Ti3Co2RuSi3 [Amm2] / SCAN (remark: doubtful: it includes the strain energy of another functional's geometry) / energy relative to the composition-weighted average of TiCoSi and TiRuSi in their P-62m forms: 6.609 meV/atom